Simulation summary

With PBEsol+D3(BJ), we obtain for NaLaOsH6 [F-43m] a volume of 10 Å³/atom.